Na2BrF (P4/mmm) / SCAN+rVV10 (remark: doubtful: the cell and its end members may not have kept one structure) / NaF–NaBr mixing energy (Fm-3m endmembers as reference) 243.8 meV/atom
Na4BrF3 (Pm-3m, cubic) / DFT-PBEsol (remark: doubtful: the cell and its end members may not have kept one structure) / NaF–NaBr mixing energy (Fm-3m endmembers as reference) 202.4 meV/atom